Task: estimate the rev-vdW-DF2 result for trigonal MoTiS4 in P-3m1.
Answer: atomic volume 18.1 Å³ per atom

Q: What does DFT (r2SCAN) give for trigonal TiGe2O6 in P-31m?
A: The atomic volume is 9.6 Å³ per atom.

Q: What does r2SCAN+rVV10 give for monoclinic CuLiB3N3I2 in P21 (spin-restricted)?
A: The atomic volume is 17.5 Å³ per atom.

Q: What does DFT (r2SCAN) give for tetragonal VBe2YN4 in I-42m?
A: The atomic volume is 10.1 Å³ per atom.